First-principles data

| compound | space group | case | measured | method | remark | result |
|---|---|---|---|---|---|---|
| B4C | Cm | - | - | PBEsol | - | average distance between C and its 4 nearest neighbours 1.614 angstrom |
| As2MnO6 | #162 | neutral native Mn interstitial, 27-atom cell | - | PBE | - | greatest distance moved by any host atom 0.344 angstrom |
| InAlN2 | Cm | C substituting for N (site 2 of 6), 1 in 18 | Al0.5In0.5N (alloy, wurtzite, P63mc): optical gap 2.56 eV (film, sputtered on sapphire, degenerate n-type 10^20-10^21 cm-3, Burstein-Moss shifted) | HSE06 | doubtful | calculated max. energy gap near EF 1.006 eV |
| HfZrTiN3 | P3m1 | neutral N vacancy (next to 3 Hf and 3 Ti), 24-atom cell, from the pure elements | - | PBEsol | - | formation enthalpy 3.33 eV |